DFT results

tetragonal NbAuAl2 in P4/mmm, tetragonal by r2SCAN => density of states within about 0.2 eV of the Fermi level 0.309 states/eV per atom, mean Fermi velocity 5.164 10⁵ m/s
trigonal Hf2Ta3N4 in P-3m1, trigonal, in the Hf2Zr3N4 lattice by r²SCAN+SOC => density of states within about 0.2 eV of the Fermi level 0.353 states/eV per atom
A15 Nb3Sn, uniaxially strained by +1.6% along [001] by r2SCAN => density of states within about 0.2 eV of the Fermi level 1.208 states/eV per atom, energy relative to the unstrained cell -0.694 meV/atom, uniaxial stress, positive in tension 1.359 GPa
tetragonal MgZr2Au in P4mm, tetragonal by HSE12s => density of states within about 0.2 eV of the Fermi level 0.311 states/eV per atom, mean Fermi velocity 5.859 10⁵ m/s
rhombohedral BaHfP2 in R-3m, rhombohedral by v2-sregTM => density of states within about 0.2 eV of the Fermi level 0.160 states/eV per atom, mean Fermi velocity 4.961 10⁵ m/s
A15 Mo3Ir, at a pressure of 2.5 GPa by BEEF-vdW => density of states within about 0.2 eV of the Fermi level 1.177 states/eV per atom
AgCu2 in I4/mmm by optB88-vdW => density of states within about 0.2 eV of the Fermi level 0.303 states/eV per atom
tetragonal LaLuP2 in P4/mmm, tetragonal by mBEEF => density of states within about 0.2 eV of the Fermi level 0.032 states/eV per atom